DFT results

Compound	System	Functional	Remark	Result
Si(100)-(2×1), with one Br on each dimer atom	etch step (*Si)2(*SiBr)SiBr + H2O(g) → (*Si)2SiBr(OH) + *SiHBr (H2O breaking the Si-Si dimer bond), 1.18 nm² cell	r²SCAN+rVV10	its k-points omit Γ, so the gap may be too wide	energy of the highest occupied state of the initial slab, referenced to vacuum -5.95 eV; energy of the lowest unoccupied state of the initial slab, referenced to vacuum -4.47 eV
amorphous Al2O3 with 7.2 OH per nm²	reaction O-H* + Si2H6 → O-SiH2(SiH3)* + H2, 1.11 nm² cell	optB88-vdW//r²SCAN+rVV10	r2SCAN+rVV10 missed its lab check on barriers; includes a surface proton's move; one patch of a glass that a learned potential made; the slab has a lower form	activation barrier relative to the adsorbed state 1.06 eV